Relaxed structures from a DFT study of Y substituting for Hf at the (-111) twin boundary in monoclinic HfO2

They can include metastable forms and reference structures, such as a clean host or a free molecule. Learned potentials proposed many of the starting structures, and made any amorphous part.

A periodic cell (Hf119O240Y, charge -1), relaxed in r2SCAN:
360
Lattice="10.2331 -6.5272 0 9.9524 6.5272 0 3.0351 1.2752 31.4417" pbc="T T T"
O 1.622 0.696 0.074
O 8.351 0.695 0.075
O 15.079 0.694 0.074
O 9.988 -2.744 0.302
O 6.484 3.783 0.301
O 13.212 3.783 0.301
O 6.241 -0.587 0.496
O 12.969 -0.586 0.497
O 9.465 5.941 0.496
Hf 9.921 -4.953 0.552
Hf 6.417 1.575 0.553
Hf 13.145 1.574 0.553
Hf 8.252 -1.393 0.764
Hf 14.979 -1.393 0.764
Hf 11.475 5.135 0.763
Hf 5.039 -2.084 1.161
Hf 11.766 -2.083 1.162
Hf 8.262 4.444 1.162
O 6.961 -2.951 1.269
O 13.688 -2.951 1.269
Hf 3.238 1.534 1.277
Hf 9.967 1.534 1.278
Hf 16.695 1.533 1.276
O 10.184 3.577 1.268
O 3.452 -0.627 1.609
O 10.18 -0.627 1.61
O 16.908 -0.627 1.61
O 11.486 -4.1 1.861
O 7.982 2.427 1.862
O 14.711 2.427 1.86
O 8.705 -4.917 2.178
O 5.201 1.611 2.179
O 11.929 1.611 2.18
O 7.974 -0.936 2.821
O 14.702 -0.937 2.822
O 11.198 5.59 2.82
O 5.195 -1.775 3.202
O 11.923 -1.774 3.204
O 8.419 4.753 3.204
O 3.001 1.326 3.448
O 9.729 1.326 3.449
O 16.458 1.326 3.448
Hf 3.183 -0.861 3.733
Hf 9.911 -0.861 3.735
Hf 16.638 -0.861 3.734
O 9.751 -2.901 3.849
O 12.975 3.627 3.85
O 6.247 3.627 3.852
Hf 11.702 -3.817 4.005
Hf 8.198 2.71 4.007
Hf 14.925 2.71 4.005
Hf 8.458 -4.459 4.176
Hf 4.954 2.068 4.177
Hf 11.681 2.068 4.179
O 10.406 -5.345 4.352
Hf 6.715 -0.851 4.43
Hf 13.441 -0.85 4.432
O 6.902 1.183 4.353
O 13.629 1.182 4.351
Hf 9.939 5.675 4.429
O 6.945 -3.042 4.739
O 13.673 -3.042 4.739
O 10.168 3.485 4.741
O 4.724 0.042 4.935
O 11.451 0.042 4.939
O 18.179 0.041 4.938
O 8.638 -0.753 5.325
O 15.365 -0.749 5.325
O 11.861 5.775 5.322
O 11.491 -3.353 5.99
O 7.988 3.173 5.994
O 14.715 3.171 5.991
O 8.689 -4.182 6.359
O 5.186 2.347 6.361
O 11.912 2.347 6.363
O 6.465 -1.073 6.578
O 13.192 -1.073 6.579
O 9.689 5.453 6.577
Hf 6.702 -3.266 6.887
Hf 13.43 -3.267 6.887
Hf 9.924 3.26 6.893
O 3.006 1.225 6.989
O 9.734 1.224 6.994
O 16.464 1.226 6.999
Hf 4.957 0.335 7.136
Hf 11.681 0.336 7.145
Hf 18.413 0.333 7.135
Hf 1.709 -0.327 7.327
Hf 8.437 -0.328 7.332
Hf 15.165 -0.326 7.33
O 3.657 -1.218 7.454
O 10.387 -1.22 7.46
O 17.114 -1.218 7.456
Hf 10.195 -3.255 7.575
Hf 6.692 3.274 7.578
Hf 13.418 3.276 7.576
O 10.434 -5.446 7.879
O 6.934 1.083 7.881
O 13.656 1.082 7.881
O 8.211 -2.345 8.091
O 14.939 -2.341 8.091
O 11.435 4.186 8.094
O 12.134 -3.167 8.462
O 8.63 3.364 8.471
O 15.358 3.369 8.462
O 4.754 0.762 9.122
O 11.474 0.766 9.138
O 18.217 0.754 9.133
O 1.942 -0.039 9.51
O 8.677 -0.044 9.515
O 15.402 -0.037 9.515
O 9.957 -3.476 9.719
O 6.446 3.05 9.715
O 13.18 3.051 9.716
Hf 20.136 0.849 10.035
Hf 6.692 0.866 10.04
Hf 13.4 0.86 10.031
O 6.499 -1.173 10.113
O 13.219 -1.173 10.097
O 9.717 5.347 10.118
Hf 8.444 -2.063 10.291
Hf 15.168 -2.061 10.285
Hf 11.663 4.467 10.292
Hf 11.924 -2.701 10.457
Hf 8.418 3.801 10.478
Hf 15.153 3.826 10.458
O 13.871 -3.618 10.598
O 10.38 2.91 10.61
O 17.101 2.901 10.593
Hf 3.481 0.868 10.717
Hf 10.188 0.876 10.749
Hf 16.941 0.865 10.727
O 10.397 -1.312 11.015
O 17.126 -1.321 11.008
O 13.623 5.208 11.011
O 11.704 -4.751 11.254
O 8.2 1.781 11.252
O 14.931 1.779 11.251
O 12.144 0.949 11.633
O 18.883 0.947 11.643
O 5.399 0.952 11.608
O 8.211 -1.645 12.282
O 14.92 -1.6 12.269
O 11.427 4.949 12.277
O 12.144 -2.425 12.589
O 8.632 4.101 12.615
O 15.381 4.106 12.593
O 3.216 0.632 12.846
O 16.683 0.634 12.842
O 9.94 0.633 12.872
O 9.947 -3.57 13.206
Hf 10.166 -1.522 13.187
Hf 16.885 -1.528 13.177
O 6.42 2.962 13.174
O 13.183 2.965 13.184
Hf 13.381 5 13.191
Hf 11.867 -4.439 13.298
Hf 15.101 2.087 13.296
Hf 8.359 2.108 13.427
Hf 5.15 1.388 13.666
Hf 11.892 1.403 13.678
Hf 18.608 1.404 13.708
O 7.105 0.535 13.823
Hf 6.98 -1.562 13.9
Hf 13.716 -1.569 13.906
O 13.896 0.596 13.937
Hf 10.198 4.953 13.899
O 20.612 0.597 13.979
O 10.257 2.791 14.083
O 13.642 -3.775 14.156
O 16.877 2.736 14.171
O 5.026 -0.707 14.397
O 11.795 -0.695 14.382
O 18.496 -0.71 14.417
O 8.892 -1.289 14.747
O 15.615 -1.291 14.726
O 12.102 5.202 14.763
O 5.301 2.193 15.537
O 8.111 2.722 15.472
O 12.059 2.223 15.554
O 18.777 2.238 15.568
O 11.575 -3.26 15.774
O 14.794 3.258 15.782
O 6.946 -1.921 16.085
O 13.687 -1.941 16.095
O 10.071 4.581 16.069
O 3.509 0.348 16.248
O 10.264 0.354 16.214
O 16.976 0.405 16.236
Hf 10.128 2.403 16.345
Hf 13.612 -4.09 16.382
Hf 16.821 2.471 16.396
Hf 4.985 -1.138 16.547
Hf 11.74 -1.125 16.55
Hf 18.492 -0.978 16.612
Hf 15.165 -0.551 16.762
Hf 8.427 -0.523 16.761
Hf 11.646 5.986 16.763
O 6.438 0.31 16.94
O 13.174 0.322 16.918
Hf 10.151 -4.076 17.047
O 19.908 0.382 17.01
Hf 6.655 2.355 17.002
Hf 13.369 2.387 17.048
O 16.686 -2.001 17.168
O 9.867 -1.928 17.342
O 13.077 4.569 17.338
O 12.059 -5.012 17.569
O 8.586 1.517 17.611
O 15.273 1.519 17.574
O 4.611 2.544 17.963
O 11.337 2.512 17.976
O 18.055 2.607 17.982
O 12.062 -1.699 18.518
O 8.685 4.813 18.476
O 15.29 4.826 18.522
O 8.13 -0.84 18.899
O 14.81 -0.84 18.851
O 11.376 5.682 18.894
O 10.329 -3.919 19.197
O 6.8 2.474 19.164
O 13.559 2.596 19.203
Y 16.839 -1.786 19.483
Hf 10.108 -1.739 19.484
O 3.583 0.297 19.528
O 10.323 0.296 19.544
O 17.044 0.411 19.452
Hf 13.333 4.779 19.479
Hf 11.84 -5.348 19.714
Hf 8.343 1.176 19.729
Hf 15.095 1.186 19.714
Hf 4.845 1.848 19.913
Hf 11.585 1.859 19.915
Hf 18.303 1.879 19.915
O 13.097 -3.807 20.08
Hf 13.345 -1.768 20.13
Hf 6.612 -1.748 20.142
O 9.629 2.717 20.138
Hf 9.85 4.758 20.137
O 16.337 2.755 20.162
O 6.369 0.4 20.489
O 13.108 0.422 20.458
O 19.846 0.434 20.453
O 15.23 -2.715 20.735
O 8.595 -2.62 20.7
O 11.825 3.88 20.69
O 11.404 -1.823 21.049
O 8.01 4.745 21.118
O 14.62 4.721 21.054
O 8.564 0.689 21.726
O 15.303 0.669 21.704
O 11.795 7.23 21.713
O 4.628 1.533 22.103
O 11.366 1.552 22.096
O 18.091 1.555 22.09
O 6.849 -1.554 22.318
O 13.569 -1.54 22.314
O 10.141 4.996 22.355
Hf 6.612 0.64 22.614
Hf 13.346 0.633 22.597
Hf 20.076 0.63 22.598
O 10.316 -3.847 22.693
O 6.812 2.682 22.687
O 13.553 2.676 22.687
Hf 8.361 -2.956 22.87
Hf 15.082 -2.957 22.862
Hf 11.594 3.572 22.876
Hf 11.61 -2.302 23.035
Hf 8.125 4.225 23.042
Hf 14.842 4.223 23.034
O 9.658 -1.412 23.232
O 16.388 -1.418 23.228
O 12.895 5.113 23.237
Hf 3.122 0.627 23.301
Hf 9.852 0.633 23.303
Hf 16.583 0.623 23.295
O 13.122 -3.705 23.61
O 9.622 2.813 23.617
O 16.348 2.812 23.613
O 5.115 -0.289 23.838
O 11.835 -0.282 23.827
O 18.566 -0.282 23.831
O 7.907 0.579 24.207
O 14.637 0.574 24.193
O 21.363 0.587 24.201
O 15.295 -3.446 24.872
O 11.793 3.092 24.871
O 18.52 3.092 24.867
O 11.378 -2.612 25.226
O 7.877 3.913 25.244
O 14.605 3.91 25.226
O 16.818 0.848 25.459
O 3.362 0.85 25.461
O 10.093 0.851 25.464
Hf 13.358 -3.495 25.769
O 6.844 -1.459 25.796
O 13.573 -1.457 25.789
Hf 9.851 3.032 25.775
Hf 16.58 3.03 25.769
O 10.069 5.071 25.793
Hf 11.611 -0.59 25.986
Hf 18.338 -0.59 25.989
Hf 14.835 5.936 25.987
Hf 8.12 0.09 26.182
Hf 14.849 0.091 26.175
Hf 11.343 6.62 26.176
Hf 9.861 -3.51 26.428
O 6.151 0.966 26.384
O 12.881 0.969 26.374
O 19.608 0.969 26.378
Hf 6.354 3.016 26.429
Hf 13.087 3.018 26.429
O 9.637 -1.324 26.706
O 16.363 -1.322 26.706
O 12.861 5.204 26.704
O 11.835 -4.406 27.009
O 8.331 2.116 27.014
O 15.06 2.119 27.01
O 14.626 -3.55 27.39
O 11.125 2.974 27.39
O 17.853 2.971 27.387
O 11.858 -1.259 27.929
O 18.585 -1.259 27.932
O 15.081 5.263 27.931
O 7.909 -0.231 28.33
O 14.637 -0.229 28.325
O 11.133 6.299 28.326
O 10.101 -3.301 28.566
O 6.595 3.226 28.568
O 13.325 3.225 28.567
Hf 9.821 -1.119 28.863
Hf 16.548 -1.118 28.862
Hf 13.044 5.409 28.861
O 3.301 0.949 28.951
O 10.03 0.949 28.953
O 16.757 0.949 28.952
Hf 8.038 1.81 29.143
Hf 14.767 1.81 29.142
Hf 21.495 1.811 29.14
Hf 4.735 2.403 29.355
Hf 11.464 2.403 29.356
Hf 18.193 2.403 29.354
Hf 13.086 -1.161 29.521
Hf 9.581 5.367 29.522
Hf 16.309 5.365 29.522
O 6.206 0.911 29.679
O 12.936 0.911 29.679
O 19.664 0.912 29.678
O 13.014 -3.32 29.81
O 9.509 3.207 29.81
O 16.238 3.206 29.81
O 8.385 -1.964 30.133
O 15.112 -1.961 30.133
O 11.608 4.564 30.13
O 11.139 -0.959 30.35
O 14.361 5.568 30.349
O 17.866 -0.958 30.35
O 7.543 2.6 31.155
O 14.271 2.6 31.155
O 20.999 2.6 31.154

A periodic cell (Hf119O240Y, charge -1), relaxed in r2SCAN:
360
Lattice="10.2331 -6.5272 0 9.9524 6.5272 0 3.0351 1.2752 31.4417" pbc="T T T"
O 1.642 0.695 0.043
O 8.37 0.694 0.043
O 15.099 0.694 0.043
O 10.007 -2.745 0.27
O 6.503 3.782 0.27
O 13.231 3.783 0.271
Hf 9.941 -4.954 0.523
O 6.261 -0.587 0.465
O 12.99 -0.587 0.465
Hf 6.437 1.573 0.523
Hf 13.165 1.573 0.523
O 9.485 5.94 0.465
Hf 8.272 -1.393 0.735
Hf 15 -1.393 0.735
Hf 11.496 5.134 0.735
Hf 5.059 -2.084 1.132
Hf 11.787 -2.084 1.132
Hf 8.283 4.443 1.132
O 6.982 -2.951 1.238
O 13.71 -2.951 1.238
Hf 3.258 1.533 1.248
Hf 9.987 1.534 1.247
Hf 16.715 1.534 1.248
O 10.205 3.576 1.238
O 3.474 -0.627 1.578
O 10.202 -0.627 1.578
O 16.931 -0.627 1.578
O 11.508 -4.1 1.829
O 8.004 2.427 1.829
O 14.732 2.427 1.829
O 8.727 -4.917 2.147
O 5.222 1.611 2.147
O 11.951 1.611 2.147
O 7.997 -0.936 2.789
O 14.726 -0.936 2.789
O 11.221 5.592 2.789
O 5.219 -1.773 3.172
O 11.948 -1.773 3.171
O 8.443 4.754 3.172
O 3.024 1.327 3.417
O 9.753 1.327 3.417
O 16.481 1.327 3.417
Hf 3.207 -0.86 3.704
Hf 9.935 -0.86 3.704
Hf 16.664 -0.86 3.704
O 9.775 -2.899 3.816
O 6.271 3.628 3.816
O 12.999 3.628 3.816
Hf 11.726 -3.815 3.976
Hf 8.222 2.712 3.976
Hf 14.95 2.712 3.976
Hf 8.483 -4.457 4.147
Hf 4.978 2.07 4.147
Hf 11.707 2.07 4.147
O 10.431 -5.343 4.32
O 6.927 1.184 4.32
O 13.655 1.184 4.32
Hf 6.739 -0.85 4.401
Hf 13.467 -0.849 4.4
Hf 9.963 5.678 4.4
O 6.971 -3.04 4.707
O 13.699 -3.04 4.706
O 10.195 3.487 4.707
O 4.749 0.043 4.905
O 11.477 0.043 4.905
O 18.206 0.043 4.905
O 8.663 -0.75 5.293
O 15.392 -0.75 5.292
O 11.887 5.777 5.293
O 11.518 -3.348 5.959
O 8.015 3.178 5.959
O 14.742 3.178 5.96
O 8.718 -4.177 6.328
O 11.941 2.35 6.328
O 5.213 2.35 6.327
O 6.492 -1.071 6.546
O 13.22 -1.07 6.546
O 9.717 5.456 6.547
Hf 6.73 -3.263 6.859
Hf 13.459 -3.263 6.858
Hf 9.955 3.264 6.858
O 3.035 1.228 6.957
O 9.764 1.228 6.96
O 16.493 1.228 6.959
Hf 4.984 0.339 7.107
Hf 11.713 0.338 7.108
Hf 18.442 0.338 7.107
Hf 1.738 -0.323 7.301
Hf 8.466 -0.323 7.301
Hf 15.194 -0.322 7.299
O 3.688 -1.214 7.427
O 10.416 -1.214 7.428
O 17.145 -1.214 7.427
Hf 10.223 -3.25 7.545
Hf 6.719 3.277 7.545
Hf 13.448 3.277 7.546
O 10.466 -5.44 7.844
O 6.959 1.086 7.844
O 13.688 1.087 7.845
O 8.241 -2.339 8.059
O 14.969 -2.338 8.057
O 11.466 4.189 8.06
O 12.164 -3.163 8.431
O 8.66 3.365 8.431
O 15.388 3.365 8.433
O 4.783 0.77 9.097
O 11.516 0.768 9.099
O 18.246 0.769 9.097
O 1.977 -0.028 9.484
O 8.703 -0.031 9.48
O 15.433 -0.028 9.48
O 9.986 -3.472 9.685
O 6.481 3.054 9.683
O 13.211 3.055 9.686
Hf 6.709 0.865 10.003
Hf 13.44 0.864 10.004
Hf 20.171 0.865 10.004
O 6.526 -1.171 10.066
O 13.253 -1.169 10.061
O 9.753 5.357 10.064
Hf 8.47 -2.055 10.262
Hf 15.202 -2.054 10.258
Hf 11.698 4.473 10.262
Hf 11.955 -2.693 10.429
Hf 8.455 3.83 10.43
Hf 15.181 3.83 10.432
O 13.908 -3.609 10.575
O 10.409 2.912 10.57
O 17.133 2.911 10.571
Hf 3.516 0.876 10.706
Hf 10.24 0.873 10.698
Hf 16.972 0.872 10.699
O 10.422 -1.309 10.972
O 17.165 -1.31 10.964
O 13.652 5.215 10.977
O 11.74 -4.737 11.227
O 8.236 1.785 11.217
O 14.962 1.784 11.225
O 5.448 0.945 11.592
O 12.183 0.948 11.604
O 18.912 0.944 11.598
O 8.226 -1.603 12.249
O 14.966 -1.563 12.23
O 11.452 4.93 12.246
O 12.157 -2.396 12.557
O 8.684 4.113 12.558
O 15.403 4.115 12.562
O 3.241 0.63 12.824
O 9.974 0.642 12.809
O 16.714 0.642 12.814
O 9.968 -3.565 13.145
Hf 16.923 -1.52 13.149
O 6.48 2.967 13.125
Hf 10.186 -1.52 13.16
O 13.201 2.967 13.157
Hf 13.419 5.013 13.162
Hf 11.906 -4.413 13.277
Hf 8.393 2.096 13.273
Hf 15.121 2.097 13.277
Hf 5.186 1.422 13.671
Hf 11.906 1.414 13.668
Hf 18.645 1.405 13.664
Hf 7.009 -1.56 13.884
Hf 13.737 -1.554 13.864
O 7.198 0.585 13.893
O 20.651 0.602 13.922
Hf 10.243 4.965 13.881
O 13.723 -3.73 14.032
O 13.925 0.612 13.95
O 10.181 2.753 14.123
O 16.9 2.754 14.124
O 11.796 -0.658 14.34
O 5.08 -0.692 14.366
O 18.541 -0.693 14.355
O 8.919 -1.313 14.721
O 15.668 -1.329 14.706
O 12.142 5.197 14.716
O 5.428 2.188 15.496
O 12.055 2.229 15.535
O 18.772 2.227 15.522
O 11.486 -3.232 15.703
O 8.102 3.215 15.74
O 14.812 3.214 15.741
O 13.653 -1.81 15.988
O 6.965 -1.946 16.063
O 10.181 4.583 16.065
O 10.245 0.366 16.188
O 16.975 0.362 16.182
O 3.534 0.255 16.272
Hf 16.835 2.431 16.347
Y 13.6 -4.055 16.388
Hf 10.106 2.436 16.357
Hf 4.995 -1.144 16.535
Hf 11.712 -1.111 16.508
Hf 18.456 -1.135 16.509
Hf 8.426 -0.549 16.742
Hf 15.152 -0.536 16.726
Hf 11.657 5.963 16.76
O 19.86 0.308 16.906
Hf 10.142 -4.14 17.006
O 6.46 0.294 16.955
O 13.14 0.338 17.002
Hf 6.659 2.364 17.028
Hf 13.373 2.383 17.026
O 9.864 -1.947 17.334
O 16.607 -1.95 17.308
O 13.09 4.522 17.346
O 11.974 -5.088 17.585
O 8.573 1.491 17.576
O 15.293 1.496 17.564
O 4.758 2.52 18.03
O 11.327 2.527 17.966
O 18.062 2.526 17.952
O 12.085 -1.742 18.481
O 8.578 4.81 18.496
O 15.3 4.812 18.514
O 8.146 -0.86 18.896
O 14.874 -0.867 18.872
O 11.366 5.652 18.895
O 10.328 -3.931 19.191
O 6.909 2.601 19.244
O 13.568 2.578 19.196
Hf 16.846 -1.772 19.443
Hf 10.117 -1.762 19.452
O 3.592 0.289 19.533
O 10.34 0.286 19.515
O 17.054 0.287 19.511
Hf 13.342 4.771 19.462
Hf 11.853 -5.355 19.691
Hf 8.367 1.171 19.709
Hf 15.085 1.164 19.694
Hf 4.885 1.848 19.9
Hf 11.6 1.849 19.887
Hf 18.316 1.851 19.883
O 13.143 -3.813 20.087
Hf 6.624 -1.773 20.113
Hf 13.352 -1.779 20.097
O 9.65 2.714 20.125
O 16.361 2.713 20.103
Hf 9.842 4.75 20.106
O 6.391 0.404 20.445
O 13.12 0.403 20.434
O 19.844 0.414 20.43
O 8.601 -2.655 20.673
O 15.334 -2.652 20.679
O 11.836 3.87 20.678
O 11.419 -1.834 21.02
O 18.142 -1.814 21.026
O 14.641 4.694 21.034
O 8.576 0.685 21.702
O 15.303 0.688 21.691
O 11.794 7.219 21.698
O 4.647 1.547 22.095
O 11.377 1.541 22.071
O 18.1 1.546 22.067
O 6.864 -1.557 22.288
O 13.589 -1.559 22.28
O 10.087 4.971 22.281
Hf 6.627 0.63 22.586
Hf 13.356 0.627 22.575
Hf 20.084 0.631 22.574
O 10.326 -3.854 22.67
O 6.825 2.673 22.67
O 13.551 2.669 22.675
Hf 8.371 -2.962 22.841
Hf 15.097 -2.96 22.843
Hf 11.594 3.564 22.839
Hf 11.623 -2.309 23.005
Hf 8.118 4.219 23.002
Hf 14.847 4.215 23.011
O 9.67 -1.418 23.199
O 16.398 -1.418 23.203
O 12.892 5.107 23.203
Hf 3.13 0.623 23.275
Hf 9.865 0.624 23.277
Hf 16.591 0.624 23.272
O 13.129 -3.712 23.588
O 9.629 2.813 23.583
O 16.356 2.811 23.586
O 5.12 -0.299 23.804
O 11.849 -0.295 23.799
O 18.577 -0.292 23.798
O 7.917 0.57 24.178
O 14.645 0.565 24.171
O 21.369 0.571 24.175
O 15.305 -3.439 24.841
O 11.801 3.087 24.839
O 18.53 3.087 24.839
O 11.389 -2.617 25.199
O 7.886 3.909 25.198
O 14.614 3.907 25.201
O 3.373 0.846 25.432
O 10.104 0.845 25.433
O 16.831 0.846 25.43
Hf 13.367 -3.499 25.743
Hf 9.863 3.029 25.742
Hf 16.592 3.028 25.744
O 6.855 -1.462 25.767
O 13.583 -1.462 25.765
O 10.079 5.066 25.765
Hf 11.623 -0.596 25.96
Hf 18.351 -0.595 25.958
Hf 14.846 5.932 25.96
Hf 8.132 0.086 26.155
Hf 14.861 0.087 26.151
Hf 11.355 6.614 26.152
O 6.162 0.964 26.349
O 12.892 0.964 26.347
O 19.619 0.964 26.349
Hf 9.872 -3.514 26.4
Hf 6.368 3.013 26.399
Hf 13.095 3.012 26.399
O 9.649 -1.327 26.677
O 16.378 -1.327 26.676
O 12.873 5.2 26.676
O 11.847 -4.411 26.981
O 8.343 2.116 26.981
O 15.072 2.114 26.981
O 14.641 -3.557 27.359
O 11.136 2.97 27.358
O 17.865 2.97 27.358
O 11.871 -1.264 27.901
O 18.6 -1.264 27.9
O 15.095 5.262 27.902
O 7.923 -0.232 28.299
O 14.652 -0.232 28.297
O 11.147 6.295 28.298
O 10.115 -3.304 28.537
O 6.61 3.223 28.536
O 13.339 3.222 28.536
Hf 9.836 -1.121 28.835
Hf 16.565 -1.121 28.834
Hf 13.06 5.406 28.834
O 3.315 0.947 28.922
O 10.044 0.947 28.922
O 16.772 0.947 28.922
Hf 8.053 1.809 29.115
Hf 14.782 1.808 29.114
Hf 21.51 1.809 29.115
Hf 4.751 2.4 29.326
Hf 11.48 2.4 29.326
Hf 18.208 2.4 29.326
Hf 13.102 -1.164 29.493
Hf 9.597 5.363 29.492
Hf 16.325 5.363 29.494
O 6.222 0.909 29.649
O 12.951 0.909 29.648
O 19.68 0.909 29.649
O 13.031 -3.322 29.779
O 9.527 3.205 29.779
O 16.255 3.205 29.779
O 8.402 -1.966 30.103
O 15.13 -1.965 30.102
O 11.625 4.561 30.102
O 11.155 -0.961 30.32
O 17.883 -0.961 30.32
O 14.378 5.566 30.32
O 7.562 2.598 31.124
O 14.29 2.598 31.124
O 21.019 2.598 31.124
